compound  space group  system  method  remark  result  measured
AlPbCu$_{2}$Co$_{2}$Ti$_{2}$  #115  -  v2-sregTM  -  theoretical band gap 0.00 eV  -
Ir3Se2Te4  C2/m  -1.5% uniaxial strain along [100]  HSE06  -  density of states within about 0.2 eV of the Fermi level 0.145 states/eV per atom  -
ZnMgBa$_{2}$As$_{4}$  #119  -  r²SCAN  -  lattice constant a 4.168 Å; lattice constant c 23.80 Å; density 5.333 g/cm³; mean distance to the nearest neighbour 2.878 Å  -
TlLiO  #59  -  r²SCAN  doubtful  hole mass (harmonic mean over directions) 0.898 m_e  -
Ba4Ir4Ga2SiGe  I4mm  -  r²SCAN  -  density of states within about 0.4 eV of the Fermi level 0.526 states/eV per atom  -
Co$_{4}$Ir$_{2}$MoTa  #65  +0.75% axial strain in the [001] direction  PBEsol  -  volume 12.5 Å³ per atom  -
PtLiBa  #129  -  r²SCAN  doubtful  density of states within about 0.2 eV of the Fermi level 0.492 states/eV per atom  -
Co$_{2}$ZrGe$_{3}$  #139  -  PET-OMat-S (machine-learned potential)  -  bulk modulus 133 GPa  -
defect chalcopyrite Ga$_{2}$MnSe$_{4}$  -  -  PBEsol  -  onset of strong absorption (10 per μm) 2.231 eV; reflectance at 589 nm 32.83 %; refractive index at 589 nm 3.665; extinction coefficient at 589 nm 0.252; refractive index at 193 nm 1.863; extinction coefficient at 193 nm 1.998  -
SiSe$_{2}$  #205  -  r²SCAN+D3(BJ)  -  density 5.388 g/cm³; mean distance to the nearest neighbour 2.504 Å; shortest distance from Si to another atom 2.504 Å  SiSe2 (Ibam): density = 3.65 g/cm³
Ir8Ag  I4/mmm  -  PBEsol  -  density 21.17 g/cm³; mean distance to the nearest neighbour 2.664 Å; lattice constant a 8.191 Å; lattice constant c 3.848 Å; mean distance from the Ir site to its first shell of neighbours 2.843 Å  -
BaGeSi  #198  -  r²SCAN  -  formation energy -0.50 eV per atom  -
wolframite-type MoNiO$_{4}$  -  biaxial ε$_{∥}$ = -2%, (001) plane  HSE06  -  longest distance from Mo to its first shell of neighbours 2.123 Å; strain normal to the (001) plane 1.571 %  -
CS14  R-3m  at 1.5 GPa  HSE06+D3  -  theoretical smallest direct gap 3.546 eV; hole mass (harmonic mean over directions) 2.253 m_e  -
MgLaNi2Sb2  P-3m1  -  MS0  -  density of states within about 0.2 eV of the Fermi level 0.464 states/eV per atom  -
Al$_{5}$Cr$_{2}$V$_{2}$  #71  biaxial ε$_{∥}$ = +2%, (001) plane  LDA+SOC  -  net magnetic moment 0.17 μB per atom  -
Sn$_{2}$Zr$_{2}$S$_{5}$Se$_{3}$  #156  under an applied pressure of 8 GPa  HSE06+D3  -  theoretical smallest direct gap 1.674 eV  -
Ni$_{2}$Co$_{6}$Fe  #71  -  MACE-MPA-0 (machine-learned potential)  without LO-TO splitting  highest zone-center phonon frequency 241 cm⁻¹  -
Bi$_{2}$Ba$_{4}$S  #139  -  HSE06  -  volume 44.7 Å³ per atom  -
Ga$_{5}$H$_{9}$  #107  under an applied pressure of 0.5 GPa  rev-vdW-DF2  -  median energy of the optical transitions 4.749 eV  -
Ag$_{6}$RbCsTe$_{4}$  #12  -1.6% axial strain in the [001] direction  r²SCAN  -  energy relative to the unstrained cell 0.414 meV/atom; uniaxial stress, positive in tension -0.213 GPa  -
Au$_{3}$Pt$_{5}$  #166  -  r²SCAN  -  lattice constant a 5.648 Å; lattice constant c 13.95 Å; density 20.24 g/cm³; mean distance to the nearest neighbour 2.824 Å  -
ZnHgS$_{2}$  #186  -  PET-OMat-S (machine-learned potential)  -  bulk modulus 57 GPa  -
Ba$_{2}$SiS$_{4}$  #40  with the lattice vectors of Sr$_{2}$SiS$_{4}$  DSH  -  theoretical band gap 4.62 eV  -